Computed values

CCdN₂ (R-3m) by DD-r2SCANH → theoretical bandgap 4.4 eV
W8NbMo (P-1), -4.5% biaxial strain in the (001) plane, other dimensions held by DFT (r2SCAN) → lowest ω_opt(Γ) (< 0 if imaginary) 152.8 cm-1
Ag₂CdSe₂SiTe₂ (Fmm2) by DFT (PBEsol) → modulus of rigidity (Hill average) 14.81 GPa, isotropic Young's modulus in the Voigt–Reuss–Hill (VRH) scheme 40.58 GPa, Poisson's ratio (Voigt–Reuss–Hill average) 0.370, longitudinal wave velocity of the polycrystalline aggregate 3.528 km s⁻¹, polycrystalline shear wave velocity 1.602 km s⁻¹, elastic-constant Debye temperature T_D 177.8 K
ZrGe (zirconium germanide) (Fm-3m) by hybrid DFT (HSE06) → density of states N(E) averaged over approximately E_F ± 0.2 eV 0.176 states/eV per atom, ⟨v_F⟩ 6.138 10⁵ m/s
AsO₆SbSc₂ (R3m), biaxially strained by -0.8% in the (10-10) plane by DSH → theoretical lowest direct band-gap energy E_dir 6.290 eV
Li-Mg-Ir-Sn compound LiMgIrSn (F-43m) by DFT (PBEsol) → incompressibility 111 GPa
In₃PSTe (P3m1) by rev-vdW-DF2 → volume 24 Å³ per atom
LiZnPO4 (I-4) by r2SCAN+rVV10 → enthalpy of formation -2.3 eV atom⁻¹
In2GaAl2P5 (I-4m2) by DFT (PBEsol) → lowest ω_opt(Γ) (< 0 if imaginary) 58.22 cm-1, average high-frequency dielectric constant 9.816, static refractive index n(0) averaged over directions 3.133
ErMnIr4 (F-43m) by DFT (r2SCAN) (remark: not the ground state) → enthalpy of formation -0.5 eV atom⁻¹
Be4SO3 (Amm2) by DFT (PBEsol) → volume 9 Å³ per atom
half-Heusler RuSbZr by hybrid DFT (HSE06) → density of states N(E) averaged over approximately E_F ± 0.4 eV 0.943 states/eV per atom, highest phonon frequency at q = 0 for the cell used in the calculation 209.4 cm-1
CdZnSi2P4 (I-4) by DFT (r2SCAN) → lattice parameter a 5.526 Å, length of lattice vector c 10.52 Å, density 3.702 g cm⁻³, mean nearest-neighbour (NN) spacing 2.306 Å
BaIrF₆ (barium iridium fluoride) (R-3m), biaxially strained by -1.5% in the (11-20) plane by v2-sregTM → net magnetization 0.1 μB/atom
BrCl₂HRb₄ (P2/m), -0.5% strain applied along the [100] axis by hybrid DFT (HSE06) → lowest ω_opt(Γ) (< 0 if imaginary) 36.05 cm-1
La2AuZnAg2 (Cm) by r2SCAN+SOC (remark: doubtful: it includes the strain energy of another functional's geometry) → enthalpy of formation -0.5 eV atom⁻¹